{"formula": "CaZrSiGeO7", "sg": "P1, no. 1", "xc": "N12", "remark": "doubtful: it includes the strain energy of another functional's geometry", "E_mix (ref. CaZrSi2O7 and CaZrGe2O7, both C2) [meV per atom]": 1.617}